{"formula": "Sc2Pt3Si2", "sg": "Pbam", "case": "(0 1 0) surface, d_slab = 4.4 Å", "xc": "DFT (PBE)", "⟨dNN⟩ [Å]": 2.535, "slab thickness between the outermost nuclei [Å]": 2.866, "shortest nearest-neighbor distance [Å]": 2.416}
{"formula": "VNbS4", "sg": "Cmmm", "case": "(010) surface, 4.1 Å film", "xc": "DFT (PBEsol)", "⟨dNN⟩ [Å]": 2.325, "slab thickness between the outermost nuclei [Å]": 3.518, "shortest nearest-neighbor distance [Å]": 2.266}
{"formula": "Fe2Co3Ga", "sg": "P4/mmm", "case": "(1 1 0) surface, d_slab = 8.0 Å", "xc": "DFT (PBEsol)", "⟨dNN⟩ [Å]": 2.383, "slab thickness between the outermost nuclei [Å]": 6.576, "shortest nearest-neighbor distance [Å]": 2.345}
{"formula": "MoGeSi", "sg": "I4mm", "case": "(1 1 0) surface, d_slab = 6.9 Å", "xc": "DFT (PBEsol)", "⟨dNN⟩ [Å]": 2.563, "slab thickness between the outermost nuclei [Å]": 4.832, "shortest nearest-neighbor distance [Å]": 2.508}
{"formula": "SnCdTe2", "sg": "R-3m", "case": "(11-20) surface, d_slab = 8.9 Å", "xc": "DFT (PBE)", "⟨dNN⟩ [Å]": 2.859, "slab thickness between the outermost nuclei [Å]": 7.630, "shortest nearest-neighbor distance [Å]": 2.806}
{"formula": "TiVO4", "sg": "I-4m2", "case": "(1 0 0) surface, d_slab = 5.7 Å", "xc": "DFT (PBE)", "⟨dNN⟩ [Å]": 1.849, "slab thickness between the outermost nuclei [Å]": 4.585, "shortest nearest-neighbor distance [Å]": 1.750}
{"formula": "CsTlClI", "sg": "P4mm", "case": "(1 1 0) surface, d_slab = 13.7 Å", "xc": "DFT (r2SCAN)", "⟨dNN⟩ [Å]": 3.164, "slab thickness between the outermost nuclei [Å]": 10.45, "shortest nearest-neighbor distance [Å]": 2.871}
{"formula": "corundum-type indium sulphide", "case": "(0001) surface, d_slab = 8.7 Å", "xc": "DFT (LDA)", "⟨dNN⟩ [Å]": 2.551, "slab thickness between the outermost nuclei [Å]": 5.970, "shortest nearest-neighbor distance [Å]": 2.489}
{"formula": "ordered W0.5Mo0.5Si2", "sg": "Cmmm", "case": "(0 1 0) surface, d_slab = 11.7 Å", "xc": "DFT (LDA)", "⟨dNN⟩ [Å]": 2.530, "slab thickness between the outermost nuclei [Å]": 10.16, "shortest nearest-neighbor distance [Å]": 2.486}
{"formula": "ordered TiGa0.5Al0.5", "sg": "Pmmm", "case": "(1 1 0) surface, d_slab = 6.9 Å", "xc": "DFT (PBEsol)", "⟨dNN⟩ [Å]": 2.730, "slab thickness between the outermost nuclei [Å]": 4.777, "shortest nearest-neighbor distance [Å]": 2.701}
{"formula": "GaAlN2", "case": "(110) film, about 10 Å thick ({100} on the underlying cubic axes), with B for the outermost Al", "xc": "DFT (PBEsol)", "⟨dNN⟩ [Å]": 1.907, "separation of the outermost nuclei along the surface normal [Å]": 8.450, "distance from a substituted site to the nearest host atom in the film [Å]": 1.500}
{"formula": "θ-aluminium oxide", "case": "(1 0 0) surface, d_slab = 17.2 Å", "xc": "DFT (PBEsol)", "⟨dNN⟩ [Å]": 1.798, "slab thickness between the outermost nuclei [Å]": 15.42, "shortest nearest-neighbor distance [Å]": 1.759}
{"formula": "Li4AlGa3C4", "sg": "P-43m", "xc": "DFT (PBEsol)", "remark": "doubtful", "⟨dNN⟩ [Å]": 2.122, "unit-cell parameter a [Å]": 4.923, "mean Ga–neighbor distance (4 nearest neighbors) [Å]": 2.142}
{"formula": "titanium mononitride", "case": "(1 1 0) surface, d_slab = 8.9 Å", "xc": "DFT (PBEsol)", "⟨dNN⟩ [Å]": 2.032, "slab thickness between the outermost nuclei [Å]": 7.373, "shortest nearest-neighbor distance [Å]": 1.975}
{"formula": "Ir4Pd", "sg": "C2/m", "case": "(1 0 0) surface, d_slab = 4.0 Å", "xc": "DFT (PBE)", "⟨dNN⟩ [Å]": 2.622, "slab thickness between the outermost nuclei [Å]": 3.093, "shortest nearest-neighbor distance [Å]": 2.576}
{"formula": "Heusler LiAg2In", "case": "(1 1 0) surface, d_slab = 4.7 Å", "xc": "DFT (PBE)", "⟨dNN⟩ [Å]": 2.831, "slab thickness between the outermost nuclei [Å]": 2.831, "shortest nearest-neighbor distance [Å]": 2.820}
{"formula": "TiNbO4", "sg": "I-4m2", "case": "(100) surface, 3.9 Å film", "xc": "DFT (PBEsol)", "⟨dNN⟩ [Å]": 1.869, "slab thickness between the outermost nuclei [Å]": 2.318, "shortest nearest-neighbor distance [Å]": 1.788}
{"formula": "Ta2CAl", "sg": "R-3m", "case": "(11-20) surface, d_slab = 4.6 Å", "xc": "DFT (PBEsol)", "⟨dNN⟩ [Å]": 2.264, "slab thickness between the outermost nuclei [Å]": 3.072, "shortest nearest-neighbor distance [Å]": 2.057}
{"formula": "PdCo2", "sg": "P-3m1", "case": "(10-10) surface, 6.8 Å film", "xc": "DFT (PBE)", "⟨dNN⟩ [Å]": 2.427, "slab thickness between the outermost nuclei [Å]": 5.417, "shortest nearest-neighbor distance [Å]": 2.309}
{"formula": "Nb2W2Mo", "sg": "C2/m", "case": "(100) surface, 19.7 Å film", "xc": "DFT (PBE)", "⟨dNN⟩ [Å]": 2.696, "slab thickness between the outermost nuclei [Å]": 18.00, "shortest nearest-neighbor distance [Å]": 2.541}
{"formula": "CoFe", "sg": "R-3m", "case": "(11-20) surface, d_slab = 6.2 Å", "xc": "DFT (PBEsol)", "⟨dNN⟩ [Å]": 2.397, "slab thickness between the outermost nuclei [Å]": 4.963, "shortest nearest-neighbor distance [Å]": 2.333}
{"formula": "WMo2Se6", "sg": "Cm", "case": "freestanding sheet, 2-layer stack", "xc": "PBE+D3(BJ)", "⟨dNN⟩ [Å]": 2.531, "separation of the outermost nuclei along the surface normal [Å]": 9.736, "mean layer spacing [Å]": 6.376}
{"formula": "calcium bromide chloride", "sg": "P2/m", "case": "(1 1 0) surface, d_slab = 14.2 Å", "xc": "DFT (r2SCAN)", "⟨dNN⟩ [Å]": 2.754, "slab thickness between the outermost nuclei [Å]": 12.90, "shortest nearest-neighbor distance [Å]": 2.649}
{"formula": "Pt2SSe3", "sg": "P2/m", "case": "sheet, 1 layer", "xc": "PBE+D3(BJ)", "⟨dNN⟩ [Å]": 2.458, "separation of the outermost nuclei along the surface normal [Å]": 7.575, "unit-cell parameter a [Å]": 3.682, "cell parameter along the b axis [Å]": 6.380}